Computed values

With DFT-r2SCAN, we obtain for hexagonal Sn4Fe6ScGe2 (P6/mmm) a net magnetic moment of 0.0 μB per atom.